formula	case	method	remark	mean static electronic polarizability ⟨α⟩ [Å^3]
gaseous SnFI3	name: fluorotriiodotin	ωB97M-V without VV10//ωB97X-D3(BJ)	not checked against measurements	21.6